First-principles data

r2SCAN run on Sn₄Cu₆Si₆P₁₂S [I4̄3m], (110) slab (remark: may be polar) finished: surface energy = 0.83 J m-2
r2SCAN run on Cd3Sb2O8 [I41/a], (211) surface (remark: may be polar) finished: surface energy = 1.12 J m-2
r2SCAN run on Cu₂Ni₂H₃ [Cmmm], (021) slab, no spin finished: surface energy = 0.81 J m-2
r2SCAN run on ScAgS₂ [I4₁/amd], (100) slab finished: surface energy = 0.44 J m-2
r2SCAN run on CsZr4O4(AsO4)3 [P-42m], (210) surface (remark: may be polar) finished: surface energy = 0.87 J m-2
r2SCAN run on 4H-gallium phosphide, (213̄0) slab finished: surface energy = 0.91 J m-2; vs measured: GaP (F-43m): surface energy = 1.5 J/m² (single crystal, (110) face, indentation bend fracture)
r²SCAN+rVV10 run on BeLiSb [R3m], (112̄0) slab finished: surface energy = 0.88 J m-2
r2SCAN run on RuTa₃ [P4/mmm], (110) slab finished: surface energy = 2.91 J m-2